Task: estimate the MACE-MPA-0+D3(BJ) (machine-learned potential) result for W4Se5Te3 (Cm) (-0.75% uniaxial strain along [001]).
Answer: volume 22.2 Å³/atom